| Compound | Symmetry | System | Method | Remark | Result |
|---|---|---|---|---|---|
| CrRuFeGa | F$\bar{4}$3m | using the CrRuFeAl cell parameters | DFT (PBEsol) | doubtful: two programs disagree under PBEsol | 589 nm extinction coefficient 4.796 |
| Mg$_{3}$PdAu$_{5}$Zn$_{3}$ | Imm2 | under uniaxial strain of +1.5% in the [100] direction | hybrid DFT (HSE06) | - | DOS within ~0.4 eV of E$_{F}$ 0.228 states/eV per atom; energy difference ΔE with respect to the unstrained lattice 1.159 meV/atom; axial stress under uniaxial loading (tensile positive) 0.919 GPa |
| VCo$_{3}$ | P6$_{3}$/mmc | ε$_{biax}$ = -3% in the (0001) plane | HISS | doubtful: the average over energy may be far from the value at the Fermi level itself, and can even change the other way | DOS within ~0.4 eV of E$_{F}$ 0.286 states/eV per atom |
| Pd$_{8}$Te | I4/mmm | under uniaxial strain of +1.5% in the [110] direction | MACE-MPA-0 (machine-learned potential) | - | energy difference ΔE with respect to the unstrained lattice 0.480 meV/atom; axial stress under uniaxial loading (tensile positive) 0.664 GPa |